Calculated properties

Compound, Space group, Case, Method, Remark, Result, experimental value
Cd2Hg2MgZn3Se8, Cm, -, PET-MAD-S 1.6 (machine-learned potential), -, bulk modulus B0 52 GPa, -
Zn₃Al₅Au₄, "P4̄2m, No. 111", "neutral Au_Zn defect (next to 2 Al, 4 Au and 4 Zn), 24-atom cell, from the pure elements", MACE-MPA-0 (machine-learned potential), -, E_f 0.26 eV, -
Mo₂Nb, "P3̄m1, No. 164", -, DFT (LDA), -, "near-Fermi-level density of states (DOS, window half-width ≈ 0.4 eV) 0.575 states/eV per atom", -
Ga₅P₂As₂Sb, "Imm2, No. 44", "(100) surface plane, 4.0 Å film", DFT-PBEsol, -, E_surf 0.57 J m-2, -
Al₅PAs₃Sb, "R3m, No. 160", "Ge_As defect (site 1 of 3), 1 in 12", DFT-r2SCAN, -, unit cell dimension a 4.042 Å; lattice constant c 50.10 Å; average of the 4 shortest interatomic distances from the doping site 2.445 Å; volumetric strain based on volume per atom 0.046 %, -
TlLuPI, -, "S_I defect in a sheet, 25% S", TPSS, doubtful, total magnetic moment per cell 0.000 Bohr magnetons; max. atomic spin moment ms 0.000 Bohr magnetons, -
Cu₄PdLa, "R3m, No. 160", "neutral V_Pd defect, 24-atom cell", DFT-PBEsol, doubtful, "near-Fermi-level density of states (DOS, window half-width ≈ 0.4 eV) 0.458 states/eV per atom", -
orthorhombic OsB2, Pmmn, "(100) surface, 5.8 Å film", DFT-PBE, -, E_surf 2.41 J m-2, -
AlGa₄P₅, "Imm2, No. 44", "(100) surface plane, 7.8 Å film", PET-MAD-S 1.6 (machine-learned potential), -, E_surf 0.90 J m-2, -
Ti, Fm-3m, "(110) surface, 10.0 Å film", MEAM (force field), -, E_surf 2.27 J m-2, Ti (phase not stated): mean surface energy = 1.69 J/m² (at the melting point)
SiGe, "P1, No. 1", "neutral V_Si defect (site 4 of 5), 30-atom cell, Ge-rich", DFT-PBEsol, doubtful, E_f 2.53 eV, -
Ga₃N₂P, "P3m1, No. 156", "neutral Ga_N defect (site 3 of 4), 36-atom cell", DFT-PBE, doubtful, "near-Fermi-level density of states (DOS, window half-width ≈ 0.4 eV) 0.193 states/eV per atom", -
Ge₆S₂SeTe₃, "P1, No. 1", "neutral V_Ge defect (site 5 of 6), 24-atom cell", AM05, -, calculated largest spacing between adjacent energy levels near the Fermi level 0.522 eV; calculated energy separation between the highest filled and lowest empty states 0.000 eV, -
1T-HfSe₂, "P3̄m1, No. 164", "two-dimensional (2D) nanosheet, 1 layer", DFT-HSE06, -, ionisation energy 5.99 eV, -
rock-salt ZrN, Fm-3m, "(110) surface, 9.7 Å film", DFT-PBEsol, -, work function φ 2.87 eV, ZrN (Fm-3m): work function = 3.9 eV
NiPtSiGe, "P2₁, No. 4", "(001) surface plane, 14.1 Å film", PW91, doubtful: it includes the strain energy of another functional's geometry, E_surf 1.08 J m-2, -